Calculated properties

formula, symmetry, method, remark, result
SrMnF6, R-3m, r2SCAN+U, has imaginary modes, wavenumber of the most imaginary phonon mode -45 cm^-1; largest phonon frequency in the Brillouin zone 711 cm^-1; maximum ω_LO(Γ) 698 cm^-1
rhombohedral Ag₆TeF₁₂, R-3, DFT (r2SCAN), has imaginary modes, wavenumber of the most imaginary phonon mode -115 cm^-1
triclinic NpH₃CPO₅, P-1, r2SCAN+rVV10, has imaginary modes, wavenumber of the most imaginary phonon mode -28 cm^-1; largest phonon frequency in the Brillouin zone 3144 cm^-1
pyrochlore Lu2Ti2O7, Fd-3m, DFT (r2SCAN), has imaginary modes, wavenumber of the most imaginary phonon mode -18 cm^-1; largest phonon frequency in the Brillouin zone 831 cm^-1